a-HfO2 with a surface OH coverage of 6.7 per nm², reaction ZrCp(NMe2)3 → Zr(C5H5)(NMe2)2* + NMe2* (ZrCp(NMe2)3 = (cyclopentadienyl)tris(dimethylamido)zirconium), 1.19 nm² of surface per supercell by r2SCAN+rVV10 (remark: one patch of a glass that a learned potential made; the saddle may be that of another motion) → Bader partial charge on the reacting Hf atom in the transition-state structure 2.68 e, Bader partial charge on the reacting O atom in the transition-state structure -1.35 e, Bader partial charge on the reacting Zr atom in the transition-state structure 2.35 e, Bader partial charge on the reacting N atom in the transition-state structure -1.23 e
bare m-ZrO2(-111) surface, etch step *OH + *OH → *O + H2O(g) (H2O forming from OH and a neighbouring OH; once the site has reacted with 2 HBr), periodic surface cell, 1.33 nm² in area by rev-vdW-DF2//r2SCAN+rVV10 (remark: not checked against measurements; the initial surface may have a lower form) → reaction energy to the separated products 2.34 eV, reaction energy to the adsorbed products, before desorption 0.71 eV
NH3 adsorbed on bare θ-TaN(0001), ending in Ta, adsorbed without dissociation, 1.12/nm² by rev-vdW-DF2 (remark: the surface is metastable, as it has a lower form) → shortest N-Ta bond length between adsorbate and surface 2.29 Å
interstitial H near the interface between nitrided SiO2 and the polar faces of 4H-SiC, in a-SiO2 at a distance of 3.5 Å from interface 1, where the 4H-SiC (0001) Si face meets nitrided SiO2, attached to 1 C when q = +1 and 1 Si when q = -1 by hybrid DFT (HSE06) (remark: one site in one model; shallow levels aren't counted; its depth differs with its charge) → stable charge state q at E_F = E_V (4H-SiC) 1 e, most stable charge state when E_F lies at the CBM of 4H-SiC -1 e
BF_ads on iridium (111) by optB88-vdW//rev-vdW-DF2 (remark: the same calculation in rev-vdW-DF2 missed its lab check) → formation energy w.r.t. BH3(g) + HF(g) + H2(g) -3.28 eV
Al (space group Fm-3m, #225), step running along the [011] direction on the (100) facet, unreconstructed monolayer-high step modeled by a (7 -1 1) vicinal slab with 9.9 Å terraces, site-averaged over Al having 8 neighbors within a radius of 3.41 Å by DFT (PBEsol) → outward displacement from the bulk position normal to the vicinal surface -0.01 Å, mean signed deviation of bond lengths from their bulk values -0.1 %
gas-phase ion-pair formation e⁻ + Ta(OEt) → Ta⁺ + OEt⁻ + e⁻ by B2GP-PLYP-D3(BJ)//ωB97X-D3(BJ) (remark: not checked against measurements; spin-contaminated; an atom's spin-orbit lowering may be too small) → 0 K thermochemical threshold energy 10.39 eV
the reaction CHNH2* → CNH2* + H* on Hf/N-terminated HfN(100) by harmonic transition-state theory on optB88-vdW//rev-vdW-DF2 (remark: the same calculation in rev-vdW-DF2 missed its lab check on barriers; the program warned about an electronic state) → 200 °C forward rate constant, log10(k/s⁻¹) 0.6, 300 °C forward rate constant, log10(k/s⁻¹) 2.7, 400 °C forward rate constant, log10(k/s⁻¹) 4.2, log10 k_b (s⁻¹ per site, unit coverages) at 300 °C 5.2
aqueous conversion of [MoO2(C2O4)2]²⁻ (distorted octahedral, singlet, ligand bound by 4 carboxyl O) to [MoO2(C2HO4)(C2O4)(OH)]²⁻ (octahedral, singlet, ligand bound by 3 carboxyl O, protonated at carboxyl O), balanced by liquid water; ligand, in any protonation state: oxalate by r2SCAN-D4/SMD//B3LYP-D4 with no outer waters (remark: not checked against measurements) → Gibbs energy change under standard-state conditions at 25 °C 20.0 kJ mol⁻¹
HfO2 on Si(001) with an interfacial SiO2 layer, O atom (bonded to 2 Si at 1.65 to 1.66 Å with an angle of 139°; 2.6 Å from the defect's centre; 2.9 Å into the amorphous SiO2 from the Si/SiO2 interface at the channel's upper face) at an O vacancy (charge 0; 2.2 Å into the amorphous SiO2 from the Si/SiO2 interface at the channel's upper face) in a stack by PBEsol ΔSCF on HSE06 geometries (remark: atoms' shifts narrowly missed their lab check; one small model of the interface) → ΔE_B(O 1s) relative to the average inside the defect-free amorphous SiO2 on the upper channel surface -0.36 eV, initial-state part of the O 1s shift (relative to the mean line inside the amorphous SiO2 on the channel's upper face without the defect) -0.11 eV, final-state (screening) part of the O 1s shift (relative to the mean line inside the amorphous SiO2 on the channel's upper face without the defect) -0.25 eV
amorphous indium gallium zinc oxide with an atomic ratio of In:Ga:Zn = 2:1:1, O atom (bonded to 2 In and 2 Zn; 2.43 Å from the defect) at an O vacancy holding two H (charge 0; as two H on metals; the missing O was bonded to 2 In and 2 Zn; nearest metals Zn at 2.0 Å, In at 2.1 Å, In at 2.2 Å, Zn at 2.5 Å and Zn at 3.4 Å) by LAK on r2SCAN geometries (remark: such values missed their lab check; a learned potential made the glass) → ¹⁷O quadrupolar coupling constant C_Q -2.31 MHz
Si, Cl_{Si} defect, spin state with total moment 0 μB for defect charge +1 and 1 μB for defect charge 0 by DD-r2SCAN (remark: the spin is unsure; may be a broken-symmetry spin state; other motions may carry the capture; such barriers missed their lab check, and real ones can be far lower) → nonradiative electron capture barrier in the Marcus approximation, charge state +1 before capture 0.17 eV, Marcus barrier height for hole trapping at the defect with charge 0 0.38 eV
wurtzite GaN co-doped with Sr (12.5% of cation sites) and Ge (12.5% of cation sites), zero pressure, one Ga36Sr6Ge6N48 SQS by r2SCAN+rVV10 (remark: this method missed its lab check) → basal-plane high-frequency permittivity ε_∞,11, 3 ∥ c 5.83, ε∞ (E ∥ c) 5.90
the gas-phase dissociative ionization e⁻ + GaCl2(OH2) → GaCl(OH2)⁺ + Cl + 2 e⁻ by ωB97M-V//ωB97X-D3(BJ) (remark: not checked against measurements) → 0 K thermochemical threshold energy 10.94 eV
GaAs (F-43m) at a substitutional S doping level of 8.1×10²⁰ cm⁻³ (As-site dopant fraction x = 3.7%), without spin-orbit coupling, periodic arrangement of neutral dopant atoms, undoped bulk r2SCAN cell dimensions by TASK on r2SCAN geometries (remark: not checked against measurements) → rigid-band E_F − E_CBM of the pure host at equal electron concentration 0.693 eV, DOS at the Fermi level in the rigid-band approximation (undoped host, same electron density) 3.7e+21 per eV per cm³
clean TiN(100), recoil ejection of N from the surface, primary knock-on atom N in the topmost position, 5 N–Ti bonds to the slab, directed along the normal toward vacuum, 0.71 nm² cell, 0 K by r2SCAN+rVV10 on r2SCAN geometries (remark: not checked against measurements) → energy cost of removing a neutral nitrogen atom with all atomic positions fixed 8.49 eV